DFT results

1. reaction Rh(cod)(Cp)* → Rh(cyclo[CH2CH2CHCHCH2CHCHCH])(Cp)* + H* on Rh(211), cod: 1,5-cyclooctadiene: r2SCAN+rVV10//rev-vdW-DF2 (remark: the same calculation in rev-vdW-DF2 missed its lab check; the slab's lower magnetic state isn't used) forward barrier Ea,fwd, referenced to the adsorbed reactant 0.44 eV, transition-state energy relative to the gas-phase reactant -3.32 eV
2. reaction RuO(chd)* → Ru(chd)* + O* on Ru(10-15), chd: 1,3-cyclohexadiene: RPBE//rev-vdW-DF2 forward barrier Ea,fwd, referenced to the adsorbed reactant 0.57 eV
3. reaction MoCp(CO)(NO)* → MoCp(NO)* + CO* on Mo(111): RPBE//rev-vdW-DF2 (remark: a reactant or product has no intact minimum; further bonds break past the saddle) forward barrier Ea,fwd, referenced to the adsorbed reactant 0.55 eV
4. cyclo[C(CHCH)CHCHCHCH]* → cyclo[C(CHCH)CCHCHCH]* + H* on Ir(211): optB88-vdW//rev-vdW-DF2 (remark: the same calculation in rev-vdW-DF2 missed its lab check) forward barrier Ea,fwd, referenced to the adsorbed reactant 0.95 eV
5. reaction Ti(cyclo[CCHCHCHCH])* → Ti* + cyclo[CCHCHCHCH]* on Si-terminated C49-TiSi2(021) (axes a < c < b): RPBE//rev-vdW-DF2 forward barrier Ea,fwd, referenced to the adsorbed reactant 2.00 eV
6. H atom transfer from adsorbed PH₃ to the Si-terminated CoSi₂(111) surface, leaving PH₂*: optB88-vdW//rev-vdW-DF2 (remark: the same calculation in rev-vdW-DF2 missed its lab check) forward barrier Ea,fwd, referenced to the adsorbed reactant 0.94 eV, transition-state energy relative to the gas-phase reactant -0.22 eV
7. SiClF(a) → SiF(a) + Cl(a) on Ti₅Si₃(0001)-Si/Ti: r2SCAN+rVV10//rev-vdW-DF2 (remark: the same calculation in rev-vdW-DF2 missed its lab check; run without spin, with rev-vdW-DF2's change with spin added; the program warned about an electronic state; the barrier may be too low, as DFT didn't follow the whole path) forward barrier Ea,fwd, referenced to the adsorbed reactant 0.53 eV
8. reaction AlH(Cp)* → AlH* + (Cp)* on Al/Ni-terminated NiAl(110): optB88-vdW//rev-vdW-DF2 (remark: the same calculation in rev-vdW-DF2 missed its lab check; the barrier may be too low, as DFT didn't follow the whole path) forward barrier Ea,fwd, referenced to the adsorbed reactant 1.34 eV